orthorhombic SiTi (#65), substitutional zirconium impurity at the titanium site, 1 of 16 replaced
functional: r2SCAN
density of states within about 0.4 eV of the Fermi energy: 0.550 states/eV per atom

(110)-oriented tetragonal AgGa<sub>5</sub>Mg<sub>4</sub> surface (#123), slab thickness = 8.4 Å
functional: vdW-DF2
density of states within about 0.2 eV of the Fermi energy: 0.429 states/eV per atom